DFT results

HSE06 gives a Mn dopant on a Ga site paired with a Mg dopant on a Ga site (MnGa–MgGa) in alpha-GaN (charge -1, spin 2, about Cs symmetry, nucleus: Ga with 4 N at 1.92 to 1.96 Å, 3.18 Å from the atom with the most spin, mean of 2 alike) a ⁶⁹Ga nuclear quadrupole coupling eQV_zz/h of -6.89 MHz, a η$_{Q}$ of 0.83, a N↑ − N↓ in the atom's Voronoi cell of 0.013 electrons, a local s-channel spin population (PAW-sphere projection) of 0.005 electrons and a p-projected spin magnetization within the atom's PAW sphere of 0.010 electrons.